First-principles data

[PBEsol] Si in C2/m, (100) surface, 12.0 Å film, hydrogen-capped: EA = 3.76 eV
[sX-LDA] NaLaSe2(11-20) slab in R-3m, No. 166, t_film = 13.0 Å: EA = 2.82 eV
[SCAN] rock-salt KBr in Fm-3m, (001) surface, 16.4 Å film: EA = 1.15 eV [observed: KBr (Fm-3m): electron affinity = 0.5 eV (single crystal, from Ag vacuum threshold minus Ag contact barrier, internal photoemission threshold)]
[PBEsol+D3] NaInSe2(11-20) slab in R-3m, No. 166, t_film = 9.9 Å: EA = 3.97 eV
[MS1] Mg2STe in I-42d, (110) surface, 8.6 Å film: EA = 2.74 eV
[r2SCAN] VMoTaO6(101) slab in P-421m, No. 113, t_film = 8.3 Å: EA = 4.60 eV
[LDA] Ag2TeI4(100) slab in I4/m, No. 87, t_film = 8.0 Å: EA = 4.91 eV
[HISS] KAuBr3 in C2/m, (100) surface, 10.8 Å film: EA = 5.03 eV
[HSE06] ordered GaP0.5As0.5, (010) slab, approximately 14 Å in thickness, {11-20}-oriented in the parent hexagonal frame, antimony in place of the outermost arsenic: EA = 4.01 eV
[PBEsol] Li3As in P63/mmc, (0001) surface, 7.8 Å film: EA = 1.69 eV
[N12-SX] LaTlSSe(11-20) slab in R3m, No. 160, t_film = 6.4 Å: EA = 2.40 eV
[r2SCAN+D3(BJ)] ordered Ga0.2Al0.8P0.2As0.8(100) slab in Imm2, No. 44, t_film = 8.0 Å: EA = 4.09 eV
[TASK] CaWO4(100) slab in I41/amd, No. 141, t_film = 7.4 Å: EA = 2.13 eV
[r2SCAN] SrLaAgSTe2(010) slab in Cmcm, No. 63, t_film = 21.6 Å: EA = 2.49 eV
[r2SCAN] fluorite-type UN2(111) slab, t_film = 18.1 Å: EA = 4.72 eV
[HSE06] Ca2PbBr6, neutral Ca vacancy in a sheet, 27-atom simulation cell: EA = 6.47 eV
[PBEsol] Mg2ZnN2(100) slab in C2/m, No. 12, t_film = 13.9 Å: EA = 3.72 eV
[r2SCAN+D3(BJ)] WSSe in Pmma, sheet, 1 layer: EA = 3.79 eV
[r2SCAN+D4] CaS2C2O6F6 in R-3, No. 148, 2D slab, thickness of 2 layers: EA = 0.98 eV
[PBEsol] NaPoSe2 in I41/amd, (110) surface, 8.4 Å film: EA = 3.96 eV
[r2SCAN+D3(BJ)] VSe2H in R3m, sheet, 5 layers (remark: doubtful): EA = 4.49 eV
[LDA] ScAgP2Se6, Te substituting for Se in a sheet, 1 in 18: EA = 4.26 eV
[r2SCAN] ordered Mg0.5Zn0.5SiO3(001) slab in C2/c, No. 15, t_film = 7.4 Å: EA = 3.33 eV
[r2SCAN] AgInSeTe(11-20) slab in R3m, No. 160, t_film = 8.9 Å: EA = 4.70 eV